Simulation summary

Crystal & Space group & Case & Method & Remark & Result \\
\hline
NiSi & Pnma & interstitial F, another low site, F next to 1 Si and 3 Ni, 1.02 Å from the nearest ideal Si site & r2SCAN & - & closest F-Si contact 1.68 Å; closest F-Ni contact 2.01 Å \\
interstitial F at the Σ5 (310)[001] symmetric tilt grain boundary in fluorite CoSi2 & - & 1.12 solute atoms per nm² & r2SCAN & a lower structure may exist & min. F-Si interatomic distance, d$_{min}$ 1.80 Å; Bader partial charge on the F solute -0.99 e; Δδ$_{n}$ (normal expansion, relative to clean GB) 0.10 Å \\
Ni2Si & Pnma & F migration by the interstitial mechanism, at the highest saddle for diffusion along [010], F next to 1 Si and 2 Ni & r2SCAN & - & closest F-Si contact 1.67 Å; closest F-Ni contact 2.02 Å; d(F–nearest ideal Si site) 1.07 Å; fluorine hopping distance 1.54 Å \\
TiSi$_{2}$ & #70 & F at a vacancy trap on the Ti sublattice, F next to 1 Si and 1 Ti & r2SCAN & - & closest F-Si contact 1.76 Å; closest F-Ti contact 2.27 Å; off-centre distance of fluorine from the closest ideal titanium site (vacated) 1.38 Å \\